B1 LaP, +0.75% uniaxial strain along [001] | LDA (VWN) | near-Fermi-level density of states (DOS, window half-width ≈ 0.2 eV) 0.096 states/eV per atom
CaNi$_{2}$P$_{2}$ [I4/mmm, #139], on the lattice of YNi2P2 | AM05 | near-Fermi-level density of states (DOS, window half-width ≈ 0.2 eV) 0.426 states/eV per atom
TiW2Al [P4/mmm] | GGA-PBE | near-Fermi-level density of states (DOS, window half-width ≈ 0.2 eV) 0.685 states/eV per atom | average v$_{F}$ 4.046 10⁵ m/s
rock-salt GaTe [Fm-3m] | GGA-PBEsol | near-Fermi-level density of states (DOS, window half-width ≈ 0.2 eV) 0.383 states/eV per atom | average v$_{F}$ 11.82 10⁵ m/s | orientationally averaged unscreened plasma frequency 7.796 eV | ρ$_{0λ}$ averaged over transport directions 10.14 10⁻¹⁶ Ω m²
RhRu$_{5}$ [P$\bar{6}$m2, #187] | GGA-PBEsol | near-Fermi-level density of states (DOS, window half-width ≈ 0.2 eV) 0.878 states/eV per atom | orientationally averaged unscreened plasma frequency 7.915 eV | free-carrier plasma energy in the ab plane 8.143 eV | unscreened plasma frequency along c 7.439 eV | ρ$_{0λ}$ averaged over transport directions 4.960 10⁻¹⁶ Ω m² | basal-plane ρλ 4.815 10⁻¹⁶ Ω m²
CaZn$_{5}$ [P6/mmm, #191] | LDA (VWN) | near-Fermi-level density of states (DOS, window half-width ≈ 0.2 eV) 0.356 states/eV per atom
MoPdSi$_{2}$ [P4/mmm, #123] | GGA-PBE | near-Fermi-level density of states (DOS, window half-width ≈ 0.2 eV) 0.562 states/eV per atom | average v$_{F}$ 3.877 10⁵ m/s
Heusler LuNi$_{2}$Sn [Fm$\bar{3}$m, #225] | WC | near-Fermi-level density of states (DOS, window half-width ≈ 0.2 eV) 0.641 states/eV per atom | average v$_{F}$ 4.008 10⁵ m/s
PdGa [P2$_{1}$3, #198] | r²SCAN | near-Fermi-level density of states (DOS, window half-width ≈ 0.2 eV) 0.256 states/eV per atom
rock-salt NbC [Fm$\bar{3}$m, #225] | SCAN | near-Fermi-level density of states (DOS, window half-width ≈ 0.2 eV) 0.359 states/eV per atom | average v$_{F}$ 8.309 10⁵ m/s
VSb$_{2}$ [I4/mcm, #140], on the lattice of TiSb2 | GGA-PBEsol | near-Fermi-level density of states (DOS, window half-width ≈ 0.2 eV) 0.937 states/eV per atom | degree of spin polarisation around E$_{F}$ 0.00 % | largest local magnetic moment (spin contribution) 0.182 μB | orientationally averaged unscreened plasma frequency 3.149 eV | free-carrier plasma energy in the ab plane 2.948 eV | unscreened plasma frequency along c 3.515 eV
RuAgCu$_{2}$ [I$\bar{4}$m2, #119] | AM05 | near-Fermi-level density of states (DOS, window half-width ≈ 0.2 eV) 1.181 states/eV per atom | average v$_{F}$ 1.645 10⁵ m/s | degree of spin polarisation around E$_{F}$ -14.84 % | largest local magnetic moment (spin contribution) 0.263 μB